According to r2SCAN, a freestanding 0.81-nm-thick (112)-oriented thin film of tetragonal diplatinum silicide (Pt2Si) (space group I4/mmm) (number of atomic layers: 4, T: 300 K, transport axis: [11-1]) (remark: not checked against measurements) has a ballistic Landauer conductance per unit width at μ − E_F = -0.2 eV of 8.81 G₀/nm, a ballistic Landauer conductance per unit width at μ − E_F = -0.1 eV of 8.70 G₀/nm, a ballistic Landauer conductance per unit width at μ − E_F = +0.1 eV of 8.88 G₀/nm and a ballistic Landauer conductance per unit width at μ − E_F = +0.2 eV of 9.06 G₀/nm.

According to PBEsol + non-self-consistent spin-orbit coupling on rescaled r2SCAN geometries, a freestanding 0.66-nm-thick (101)-oriented thin film of tetragonal Al3Ru2 (space group I4/mmm) (11 atomic layers, symmetric Al termination, as-cut d_12 = 0.58 Å to the subsurface Al layer, T = 300 K, I ∥ [1-1-1]) (remark: not checked against measurements) has a ballistic Landauer conductance per unit width at μ − E_F = -0.2 eV of 3.71 G₀/nm, a ballistic Landauer conductance per unit width at μ − E_F = -0.1 eV of 3.48 G₀/nm, a ballistic Landauer conductance per unit width at μ − E_F = +0.1 eV of 2.98 G₀/nm and a ballistic Landauer conductance per unit width at μ − E_F = +0.2 eV of 2.66 G₀/nm.

According to RPBE on rescaled r2SCAN geometries, a free-standing 0.67 nm thick (010) film of NiSi (space group Pnma) (4 atomic layers, with 3.5 Cl atoms/nm² adsorbed in an ordered layer on the top face, 300 K, current along [100]) (remark: not checked against measurements) has a conductance per unit width in the ballistic limit of 4.45 G₀/nm, a specific ballistic conductance G_b/A of 0.508 ×10¹⁵ S/m², a bulk-normalized ballistic conductance per area of 0.797, a fraction of bulk conductivity at the same constant scattering time of 0.473 and a ballistic conductance relative to the clean film along the same crystal direction of 0.779.

At the RPBE on rescaled r2SCAN geometries level, a freestanding 0.86-nm-thick (010)-oriented thin film of orthorhombic palladium monosilicide (PdSi) (space group Pnma) (number of atomic layers: 5, T: 300 K, transport axis: [100]) (remark: not checked against measurements) shows a conductance per unit width in the ballistic limit of 5.39 G₀/nm, a specific ballistic conductance G_b/A of 0.479 ×10¹⁵ S/m², a bulk-normalized ballistic conductance per area of 0.824 and a fraction of bulk conductivity at the same constant scattering time of 0.427.

At the PBEsol on rescaled r2SCAN geometries level, a freestanding 1.1-nm-thick (100)-oriented thin film of cubic purple gold (AuAl2) (space group Fm-3m) (7 atomic layers, Al-terminated on both sides, T = 300 K, transport along [001]) (remark: not checked against measurements) shows a conductance per unit width in the ballistic limit of 11.2 G₀/nm, a specific ballistic conductance G_b/A of 0.791 ×10¹⁵ S/m², a bulk-normalized ballistic conductance per area of 1.07 and a fraction of bulk conductivity at the same constant scattering time of 0.878.

At the RPBE on rescaled r2SCAN geometries level, a freestanding 1.2-nm-thick (10-10)-oriented thin film of hexagonal niobium disilicide (NbSi2) (space group P6_222) (17 atomic layers, symmetric Si termination, as-cut d_12 = 0.66 Å to the subsurface Si layer, T = 300 K, I ∥ [0001]) (remark: not checked against measurements) shows a ballistic Landauer conductance per unit width at μ − E_F = -0.2 eV of 3.40 G₀/nm, a ballistic Landauer conductance per unit width at μ − E_F = -0.1 eV of 4.11 G₀/nm, a ballistic Landauer conductance per unit width at μ − E_F = +0.1 eV of 4.86 G₀/nm and a ballistic Landauer conductance per unit width at μ − E_F = +0.2 eV of 3.37 G₀/nm.

According to PBEsol + non-self-consistent spin-orbit coupling on rescaled r2SCAN geometries, a freestanding 0.67-nm-thick (100)-oriented thin film of tetragonal niobium phosphide (NbP) (space group I4_1md) (4 atomic planes, ordered array of 2.6 O adatoms per nm² on the upper surface, at 300 K, current flow in the [001] direction) (remark: not checked against measurements; functionals differ widely on its moments) has a ballistic Landauer conductance per unit width at μ − E_F = -0.2 eV of 1.13 G₀/nm, a ballistic Landauer conductance per unit width at μ − E_F = -0.1 eV of 1.61 G₀/nm, a ballistic Landauer conductance per unit width at μ − E_F = +0.1 eV of 2.00 G₀/nm and a ballistic Landauer conductance per unit width at μ − E_F = +0.2 eV of 1.55 G₀/nm.

According to PBEsol + non-self-consistent spin-orbit coupling on rescaled r2SCAN geometries, a free-standing 0.42 nm thick (11-20) film of Pd2Al3 (space group P-3m1) (2 atomic layers, 300 K, current along [0001]) (remark: not checked against measurements) has a conductance per unit width in the ballistic limit of 5.33 G₀/nm, a specific ballistic conductance G_b/A of 0.980 ×10¹⁵ S/m², a bulk-normalized ballistic conductance per area of 2.18 and a fraction of bulk conductivity at the same constant scattering time of 1.41.

At the r2SCAN level, a freestanding 0.7-nm-thick (110)-oriented thin film of cubic niobium metal (Nb) (space group Im-3m) (3 atomic planes, ordered array of 6.4 O adatoms per nm² on the upper surface, at 300 K, current flow in the [1-1-1] direction) (remark: not checked against measurements) shows a conductance per unit width in the ballistic limit of 8.49 G₀/nm, a specific ballistic conductance G_b/A of 0.934 ×10¹⁵ S/m², a bulk-normalized ballistic conductance per area of 0.505, a fraction of bulk conductivity at the same constant scattering time of 0.279 and a ballistic conductance relative to the clean film along the same crystal direction of 0.669.

At the r2SCAN level, a freestanding 4.03-nm-thick (110)-oriented thin film of cubic AlOs (space group Pm-3m) (number of atomic layers: 19, T: 300 K, transport axis: [1-10]) (remark: not checked against measurements) shows a ballistic Landauer conductance per unit width at μ − E_F = -0.2 eV of 52.1 G₀/nm, a ballistic Landauer conductance per unit width at μ − E_F = -0.1 eV of 50.1 G₀/nm, a ballistic Landauer conductance per unit width at μ − E_F = +0.1 eV of 47.2 G₀/nm and a ballistic Landauer conductance per unit width at μ − E_F = +0.2 eV of 45.1 G₀/nm.

At the PBEsol on rescaled r2SCAN geometries level, a freestanding 0.45-nm-thick (0001)-oriented thin film of hexagonal rhenium (Re) (space group P6_3/mmc) (number of atomic layers: 2, T: 300 K, transport axis: [11-20]) (remark: not checked against measurements) shows a conductance per unit width in the ballistic limit of 9.43 G₀/nm, a specific ballistic conductance G_b/A of 1.64 ×10¹⁵ S/m², a bulk-normalized ballistic conductance per area of 1.42 and a fraction of bulk conductivity at the same constant scattering time of 1.32.

At the PBEsol on rescaled r2SCAN geometries level, a freestanding 0.62-nm-thick (010)-oriented thin film of orthorhombic titanium disilicide (TiSi2) (space group Fddd) (j ∥ [10-1], 300 K, a < b < c setting, 9 layers of atoms, top and bottom cleaved 0.72 Å beyond the next Ti layer to expose Si, top covered with an ordered array of 4.9 H adatoms per nm²) (remark: not checked against measurements) shows a conductance per unit width in the ballistic limit of 2.75 G₀/nm, a specific ballistic conductance G_b/A of 0.346 ×10¹⁵ S/m², a bulk-normalized ballistic conductance per area of 0.591, a fraction of bulk conductivity at the same constant scattering time of 0.258 and a ballistic conductance relative to the clean film along the same crystal direction of 0.756.

According to RPBE on rescaled r2SCAN geometries, a free-standing 1.47 nm thick (100) film of Cu3Al (space group Pmmn) (with the a axis shorter than b, 7 atomic layers, 300 K, current along [001]) (remark: not checked against measurements) has a conductance per unit width in the ballistic limit of 15.6 G₀/nm, a specific ballistic conductance G_b/A of 0.806 ×10¹⁵ S/m², a bulk-normalized ballistic conductance per area of 0.861 and a fraction of bulk conductivity at the same constant scattering time of 0.769.

At the RPBE on rescaled r2SCAN geometries level, a freestanding 3.1-nm-thick (0001)-oriented thin film of hexagonal Al3Ir (space group P6_3/mmc) (24 atomic planes, both surfaces ending in Al 1.32 Å above the adjacent Al/Ir plane as cut, [1-100] transport direction, at 300 K) (remark: not checked against measurements) shows a conductance per unit width in the ballistic limit of 12.2 G₀/nm, a specific ballistic conductance G_b/A of 0.301 ×10¹⁵ S/m², a bulk-normalized ballistic conductance per area of 1.18, a fraction of bulk conductivity at the same constant scattering time of 1.24 and a relative contribution of the majority spin channel to the total ballistic conductance of 58 %.

At the r2SCAN level, a freestanding 1.23-nm-thick (11-20)-oriented thin film of trigonal Al3Cu2 (space group P-3m1) (number of atomic layers: 6, T: 300 K, transport axis: [1-100]) (remark: not checked against measurements) shows a ballistic Landauer conductance per unit width at μ − E_F = -0.2 eV of 9.01 G₀/nm, a ballistic Landauer conductance per unit width at μ − E_F = -0.1 eV of 7.92 G₀/nm, a ballistic Landauer conductance per unit width at μ − E_F = +0.1 eV of 8.07 G₀/nm and a ballistic Landauer conductance per unit width at μ − E_F = +0.2 eV of 9.09 G₀/nm.

At the r2SCAN level, a freestanding 0.71-nm-thick (111)-oriented thin film of cubic gold (Au) (space group Fm-3m) (3 atomic planes, ordered array of 6.8 F adatoms per nm² on the upper surface, at 300 K, current flow in the [1-21] direction) (remark: not checked against measurements) shows a ballistic Landauer conductance per unit width at μ − E_F = -0.2 eV of 6.53 G₀/nm, a ballistic Landauer conductance per unit width at μ − E_F = -0.1 eV of 6.63 G₀/nm, a ballistic Landauer conductance per unit width at μ − E_F = +0.1 eV of 6.72 G₀/nm and a ballistic Landauer conductance per unit width at μ − E_F = +0.2 eV of 6.75 G₀/nm.

At the PBEsol + non-self-consistent spin-orbit coupling on rescaled r2SCAN geometries level, a freestanding 1.28-nm-thick (0001)-oriented thin film of hexagonal tungsten carbide (WC) (space group P-6m2) (9 atomic layers, W-terminated on both sides, ordered H adlayer of 6.8 atoms/nm² on the top surface, T = 300 K, transport along [1-100]) (remark: not checked against measurements) shows a ballistic Landauer conductance per unit width at μ − E_F = -0.2 eV of 7.01 G₀/nm, a ballistic Landauer conductance per unit width at μ − E_F = -0.1 eV of 7.04 G₀/nm, a ballistic Landauer conductance per unit width at μ − E_F = +0.1 eV of 7.00 G₀/nm and a ballistic Landauer conductance per unit width at μ − E_F = +0.2 eV of 6.87 G₀/nm.

According to RPBE on rescaled r2SCAN geometries, a freestanding 1.75-nm-thick (100)-oriented thin film of cubic cobalt monosilicide (CoSi) (space group P2_13) (ordered adsorption of 5.2 O atoms per nm² on the upper surface of a film 32 atomic layers thick, both surfaces ending in Co/Si and cut 0.87 Å above the next Co/Si layer, current flow at 300 K along the in-plane <100> direction that conducts less) (remark: not checked against measurements) has a ballistic Landauer conductance per unit width at μ − E_F = -0.2 eV of 4.88 G₀/nm, a ballistic Landauer conductance per unit width at μ − E_F = -0.1 eV of 4.13 G₀/nm, a ballistic Landauer conductance per unit width at μ − E_F = +0.1 eV of 3.87 G₀/nm and a ballistic Landauer conductance per unit width at μ − E_F = +0.2 eV of 3.92 G₀/nm.

At the PBEsol + non-self-consistent spin-orbit coupling on rescaled r2SCAN geometries level, a freestanding 1.93-nm-thick (111)-oriented thin film of cubic tantalum monocarbide (TaC) (space group Fm-3m) (15 atomic layers, Ta-terminated on both sides, T = 300 K, transport along [1-21]) (remark: not checked against measurements) shows a ballistic Landauer conductance per unit width at μ − E_F = -0.2 eV of 13.6 G₀/nm, a ballistic Landauer conductance per unit width at μ − E_F = -0.1 eV of 13.9 G₀/nm, a ballistic Landauer conductance per unit width at μ − E_F = +0.1 eV of 11.7 G₀/nm and a ballistic Landauer conductance per unit width at μ − E_F = +0.2 eV of 12.6 G₀/nm.

According to RPBE on rescaled r2SCAN geometries, a freestanding 2.25-nm-thick (100)-oriented thin film of cubic hafnium mononitride (HfN) (space group Fm-3m) (number of atomic layers: 10, T: 300 K, transport axis: [011]) (remark: not checked against measurements) has a ballistic Landauer conductance per unit width at μ − E_F = -0.2 eV of 28.2 G₀/nm, a ballistic Landauer conductance per unit width at μ − E_F = -0.1 eV of 28.6 G₀/nm, a ballistic Landauer conductance per unit width at μ − E_F = +0.1 eV of 30.5 G₀/nm and a ballistic Landauer conductance per unit width at μ − E_F = +0.2 eV of 30.2 G₀/nm.

At the RPBE on rescaled r2SCAN geometries level, a freestanding 1.37-nm-thick (112)-oriented thin film of tetragonal titanium trialuminide (Al3Ti) (space group I4/mmm) (Al3Ti-type (D0₂₂), 6 atomic layers, at 300 K, current direction [11-1]) (remark: not checked against measurements; functionals differ widely on its moments) shows a ballistic Landauer conductance per unit width at μ − E_F = -0.2 eV of 8.40 G₀/nm, a ballistic Landauer conductance per unit width at μ − E_F = -0.1 eV of 7.02 G₀/nm, a ballistic Landauer conductance per unit width at μ − E_F = +0.1 eV of 7.13 G₀/nm and a ballistic Landauer conductance per unit width at μ − E_F = +0.2 eV of 5.83 G₀/nm.

According to r2SCAN, a free-standing 1.07 nm thick (10-11) film of VSi2 (space group P6222) (23 atomic layers, both faces Si-terminated and cut 0.60 Å above the next Si layer, 300 K, current along [11-2-3]) (remark: not checked against measurements; magnetic here, unlike the bulk, perhaps spuriously; functionals differ widely on its moments) has a ballistic Landauer conductance per unit width at μ − E_F = -0.2 eV of 3.36 G₀/nm, a ballistic Landauer conductance per unit width at μ − E_F = -0.1 eV of 3.74 G₀/nm, a ballistic Landauer conductance per unit width at μ − E_F = +0.1 eV of 3.04 G₀/nm and a ballistic Landauer conductance per unit width at μ − E_F = +0.2 eV of 3.42 G₀/nm.

According to r2SCAN, a freestanding 0.36-nm-thick (101)-oriented thin film of tetragonal Al3Os2 (space group I4/mmm) (6 atomic layers, symmetric Al termination, as-cut d_12 = 0.59 Å to the subsurface Al layer, T = 300 K, I ∥ [010]) (remark: not checked against measurements) has a ballistic Landauer conductance per unit width at μ − E_F = -0.2 eV of 1.72 G₀/nm, a ballistic Landauer conductance per unit width at μ − E_F = -0.1 eV of 2.62 G₀/nm, a ballistic Landauer conductance per unit width at μ − E_F = +0.1 eV of 2.28 G₀/nm and a ballistic Landauer conductance per unit width at μ − E_F = +0.2 eV of 1.52 G₀/nm.

At the PBEsol on rescaled r2SCAN geometries level, a freestanding 1.08-nm-thick (0001)-oriented thin film of hexagonal osmium (Os) (space group P6_3/mmc) (5 atomic planes, ordered array of 7.7 N adatoms per nm² on the upper surface, at 300 K, current flow in the [1-100] direction) (remark: not checked against measurements) shows a conductance per unit width in the ballistic limit of 17.0 G₀/nm, a specific ballistic conductance G_b/A of 1.22 ×10¹⁵ S/m², a bulk-normalized ballistic conductance per area of 1.08, a fraction of bulk conductivity at the same constant scattering time of 0.732 and a ballistic conductance relative to the clean film along the same crystal direction of 0.773.

According to PBEsol on rescaled r2SCAN geometries, a free-standing 0.93 nm thick (010) film of RhSi (space group Pnma) (6 atomic layers, 300 K, current along [100]) (remark: not checked against measurements) has a ballistic Landauer conductance per unit width at μ − E_F = -0.2 eV of 2.77 G₀/nm, a ballistic Landauer conductance per unit width at μ − E_F = -0.1 eV of 2.75 G₀/nm, a ballistic Landauer conductance per unit width at μ − E_F = +0.1 eV of 3.29 G₀/nm and a ballistic Landauer conductance per unit width at μ − E_F = +0.2 eV of 3.56 G₀/nm.

At the PBEsol on rescaled r2SCAN geometries level, a free-standing 1.94 nm thick (001) film of Al3Zr (space group I4/mmm) (D023 structure, 13 atomic layers, both faces Al-terminated and cut 2.14 Å above the next Al/Zr layer, 300 K, current along [110]) (remark: not checked against measurements) shows a conductance per unit width in the ballistic limit of 13.0 G₀/nm, a specific ballistic conductance G_b/A of 0.522 ×10¹⁵ S/m², a bulk-normalized ballistic conductance per area of 1.20 and a fraction of bulk conductivity at the same constant scattering time of 1.03.

According to r2SCAN on rescaled PBEsol geometries, a freestanding 1.13-nm-thick (111)-oriented thin film of cubic platinum (Pt) (space group Fm-3m) (5 atomic planes, ordered array of 7.5 N adatoms per nm² on the upper surface, at 300 K, current flow in the [1-21] direction) (remark: not checked against measurements) has a conductance per unit width in the ballistic limit of 18.1 G₀/nm, a specific ballistic conductance G_b/A of 1.23 ×10¹⁵ S/m², a bulk-normalized ballistic conductance per area of 0.599, a fraction of bulk conductivity at the same constant scattering time of 0.432 and a ballistic conductance relative to the clean film along the same crystal direction of 0.698.

According to r2SCAN, a freestanding 1.03-nm-thick (100)-oriented thin film of tetragonal ditantalum silicide (Ta2Si) (space group I4/mcm) (10 atomic layers, Si-terminated on both sides, T = 300 K, transport along [010]) (remark: not checked against measurements) has a ballistic Landauer conductance per unit width at μ − E_F = -0.2 eV of 4.89 G₀/nm, a ballistic Landauer conductance per unit width at μ − E_F = -0.1 eV of 4.33 G₀/nm, a ballistic Landauer conductance per unit width at μ − E_F = +0.1 eV of 4.12 G₀/nm and a ballistic Landauer conductance per unit width at μ − E_F = +0.2 eV of 5.39 G₀/nm.

According to PBEsol + non-self-consistent spin-orbit coupling on rescaled r2SCAN geometries, a free-standing 5.08 nm thick (110) film of IrAl (space group Pm-3m) (24 atomic layers, 300 K, current along [1-10]) (remark: not checked against measurements) has a ballistic Landauer conductance per unit width at μ − E_F = -0.2 eV of 15.7 G₀/nm, a ballistic Landauer conductance per unit width at μ − E_F = -0.1 eV of 16.0 G₀/nm, a ballistic Landauer conductance per unit width at μ − E_F = +0.1 eV of 18.0 G₀/nm and a ballistic Landauer conductance per unit width at μ − E_F = +0.2 eV of 21.1 G₀/nm.

According to r2SCAN on rescaled PBEsol geometries, a freestanding 1.19-nm-thick (0001)-oriented thin film of hexagonal cobalt (Co) (space group P6_3/mmc) (6 atomic planes, ordered array of 9.6 H adatoms per nm² on the upper surface, at 300 K, current flow in the [1-100] direction) (remark: not checked against measurements) has a ballistic Landauer conductance per unit width at μ − E_F = -0.2 eV of 13.3 G₀/nm, a ballistic Landauer conductance per unit width at μ − E_F = -0.1 eV of 13.5 G₀/nm, a ballistic Landauer conductance per unit width at μ − E_F = +0.1 eV of 15.7 G₀/nm and a ballistic Landauer conductance per unit width at μ − E_F = +0.2 eV of 16.2 G₀/nm.